{"compound": "Cs3 F7 Os1", "space_group": "#127", "method": "r2SCAN", "electron effective mass m_n* (density of states) [mₑ]": 7.2, "N_c at room temperature [cm^-3]": 4.8e+20, "energy of the next same-spin conduction band above the lowest conduction band [eV]": 0.00, "absolute energy difference between the majority- and minority-spin conduction band edges [eV]": 2.41, "hole density-of-states effective mass [mₑ]": 21, "effective density of states in the valence band at room temperature [cm^-3]": 2.3e+21}
{"compound": "Ag1 F8 Tl2", "space_group": "#12", "method": "r2SCAN", "electron effective mass m_n* (density of states) [mₑ]": 2.0, "N_c at room temperature [cm^-3]": 7.1e+19, "energy of the next same-spin conduction band above the lowest conduction band [eV]": 0.75, "hole effective mass m_p* [mₑ]": 3.4, "hole density-of-states effective mass [mₑ]": 7.0, "effective density of states in the valence band at room temperature [cm^-3]": 4.7e+20}
{"compound": "Ga3 N5 Sr3", "space_group": "#2", "method": "r2SCAN", "electron effective mass m_n* (density of states) [mₑ]": 0.23, "N_c at room temperature [cm^-3]": 2.8e+18, "splitting between the lowest and second-lowest conduction bands [eV]": 1.60, "hole effective mass m_p* [mₑ]": 1.5, "hole density-of-states effective mass [mₑ]": 2.2, "effective density of states in the valence band at room temperature [cm^-3]": 8.4e+19}
{"compound": "C12H8IN3", "space_group": "P-1", "method": "r²SCAN+rVV10", "electron effective mass m_n* (density of states) [mₑ]": 5.8, "N_c at room temperature [cm^-3]": 3.5e+20, "splitting between the lowest and second-lowest conduction bands [eV]": 0.06, "hole effective mass m_p* [mₑ]": 8.5, "hole density-of-states effective mass [mₑ]": 8.7, "effective density of states in the valence band at room temperature [cm^-3]": 6.4e+20}
{"compound": "C6H12O4·H2O", "space_group": "#5", "method": "r²SCAN+rVV10", "electron effective mass m_n* (density of states) [mₑ]": 4.9, "N_c at room temperature [cm^-3]": 2.7e+20, "splitting between the lowest and second-lowest conduction bands [eV]": 0.62, "hole effective mass m_p* [mₑ]": 3.0, "hole density-of-states effective mass [mₑ]": 4.5, "effective density of states in the valence band at room temperature [cm^-3]": 2.4e+20}
{"compound": "C16H16N2O4Zn", "space_group": "#13", "method": "r²SCAN+rVV10", "electron effective mass m_n* (density of states) [mₑ]": 4.7, "N_c at room temperature [cm^-3]": 2.6e+20, "splitting between the lowest and second-lowest conduction bands [eV]": 0.00, "hole density-of-states effective mass [mₑ]": 23, "effective density of states in the valence band at room temperature [cm^-3]": 2.8e+21, "ΔE(VB1–VB2) [eV]": 0.00}
{"compound": "C21H15ClO", "space_group": "Cc", "method": "r²SCAN+rVV10", "electron effective mass m_n* (density of states) [mₑ]": 4.1, "N_c at room temperature [cm^-3]": 2.1e+20, "splitting between the lowest and second-lowest conduction bands [eV]": 0.23, "hole density-of-states effective mass [mₑ]": 21, "effective density of states in the valence band at room temperature [cm^-3]": 2.4e+21, "ΔE(VB1–VB2) [eV]": 0.00}
{"compound": "C11H12N2O3S", "space_group": "#2", "method": "r²SCAN+rVV10", "electron effective mass m_n* (density of states) [mₑ]": 13, "N_c at room temperature [cm^-3]": 1.2e+21, "splitting between the lowest and second-lowest conduction bands [eV]": 0.00, "hole effective mass m_p* [mₑ]": 13, "hole density-of-states effective mass [mₑ]": 15, "effective density of states in the valence band at room temperature [cm^-3]": 1.4e+21}